Simulation summary

r2SCAN with HSE06 band edges predicts that N on P's site in Mg3P2 (Ia-3) (site 8a at 0 0 0) has a transition level above valence band (+1/0) of 0.06 eV and a transition level below conduction band (+1/0) of 2.18 eV.

HSE gives a Ga substitutional on Zr (Ga(Zr)) in monoclinic zirconia (remark: the host may rearrange around Ga_Zr(+1); the host may rearrange around Ga_Zr(+2)) a transition level above valence band (+2/+1) of 0.26 eV and a transition level below conduction band (+2/+1) of 4.95 eV.

HSE gives the In-H pair (In(Ga)–Hᵢ) in monoclinic gallium oxide (remark: at or just beyond a band edge in HSE06) a transition level above valence band (+1/-1) of 4.36 eV and a transition level below conduction band (+1/-1) of -0.18 eV.

HSE gives a N substitutional on O (N(O)) in walstromite (BaCa₂Si₃O₉) (Wyckoff site 2i, x = 0.14, y = 0.86, z = 0.35) a transition level above valence band (0/-1) of 2.04 eV and a transition level below conduction band (0/-1) of 4.47 eV.